1. CaAuHg3 (space group I4mm): PET-OMat-S (machine-learned potential) C44 10.86 GPa, Hill-averaged Poisson ratio 0.387
2. SrMgLi2Ga2 (space group P-3m1): PET-OMat-S (machine-learned potential) C44 19.56 GPa, Hill-averaged Poisson ratio 0.205, polycrystalline longitudinal sound velocity 4.302 km s⁻¹, shear sound speed (polycrystalline) 2.620 km s⁻¹, Debye temperature derived from elastic moduli 304.4 K
3. PdPtAgZn (space group I4/mmm): PET-OMAD-S (machine-learned potential) C44 80.76 GPa, Hill-averaged Poisson ratio 0.356, polycrystalline longitudinal sound velocity 4.153 km s⁻¹, shear sound speed (polycrystalline) 1.963 km s⁻¹, Debye temperature derived from elastic moduli 268.4 K
4. Mn4Co2SiGe (space group P-4m2): PET-OMat-S (machine-learned potential) C44 134.2 GPa, Hill-averaged Poisson ratio 0.281, polycrystalline longitudinal sound velocity 6.485 km s⁻¹, shear sound speed (polycrystalline) 3.577 km s⁻¹, Debye temperature derived from elastic moduli 526.1 K